[r2SCAN] cubic NbRhSb(110) surface (F-43m), 4.3 Å slab (remark: doubtful): magnetic moment = 0.3 μB per atom
[HSE06] Pb3CdSn2Te6 (Pm), neutral Te vacancy (next to 2 Cd, 2 Pb and 2 Sn), 24-atom cell, from the pure elements (remark: doubtful: it includes the strain energy of another functional's geometry): formation energy E_f = 2.1 eV